Computed values

DFT (r2SCAN) predicts that a (131)-oriented VW surface (Cmmm) has a surface energy σ of 3.46 J/m².
DFT (r2SCAN) predicts that a (100)-oriented orthorhombic MgGeN2 surface has a surface energy σ of 1.84 J/m².
DFT (r2SCAN) predicts that a (201)-oriented Ba8In8O19 surface (Cm) (remark: may be polar) has a surface energy σ of 0.94 J/m².
DFT (r2SCAN) gives the (20-25) surface of Zr2NiAl3 (R-3m) a surface energy σ of 2.08 J/m².
DFT (r2SCAN) predicts that a (101)-oriented ErIrP surface (I4_1md) has a surface energy σ of 1.57 J/m².
r²SCAN+rVV10 predicts that a (101)-oriented Gd4PbSb2 surface (I-42d) has a surface energy σ of 1.17 J/m².
DFT (r2SCAN) predicts that a (010)-oriented Ca7Ir16VO48 surface (P1) has a surface energy σ of 0.85 J/m².
DFT (r2SCAN) gives a (130)-oriented Sr2Cu3Ge5 surface (Ibam) a surface energy σ of 0.83 J/m².
DFT (r2SCAN) predicts that a (021)-oriented Ga15CrSi16O48 surface (Cm) has a surface energy σ of 1.23 J/m².
DFT (r2SCAN) predicts that the (11-2) surface of Ru3Ir7 (C2/m) has a surface energy σ of 2.64 J/m².
DFT (r2SCAN) predicts that a (011)-oriented HfNbC surface (Pmn2_1) has a surface energy σ of 2.63 J/m².
DFT (r2SCAN) gives a (411)-oriented Sm3Au3Sb4 surface (I-43d) a surface energy σ of 0.98 J/m².